First-principles data

the CCHC(O)CHC/Ru(0001) adsorption system was studied in rev-vdW-DF2, where its shortest bond from adsorbate C to surface Ru equals 2.02 Å, its shortest bond from adsorbate O to surface Ru equals 2.18 Å, its longest C-C bond length within the adsorbate equals 1.48 Å, its C-H bond length within the adsorbate equals 1.09 Å and its C-O bond length within the adsorbate equals 1.31 Å.